Computed values

## KAlSe2 (I4/mcm), -2.4% biaxial strain in the (001) plane
revTPSS results
calculated E$_g$: 3.19 eV

## orthorhombic Hg$_3$STe$_2$ (Imm2)
GGA-PBEsol results
minimum optical phonon frequency ω$_{min}$ at the Γ point (imaginary modes negative): 19.88 cm⁻¹